Calculated properties

- amorphous InGaZnO4 of low density (4.75 g/cm³), Ga atom (bonded to 4 O; 2.91 Å from the defect) at an O vacancy holding one H (charge -1; as H on metal; the missing O was bonded to 1 In, 2 Ga and 1 Zn; nearest metals Ga at 1.9 Å, Ga at 2.2 Å, In at 2.3 Å, Ga at 2.9 Å and Zn at 3.0 Å): LAK on r²SCAN geometries (remark: such values missed their lab check; a learned potential made the glass; metals trap two of the electrons, and in HSE06 such forms are almost never as stable as charge +1) C_Q (e²qQ/h) of ⁷¹Ga -14.2 MHz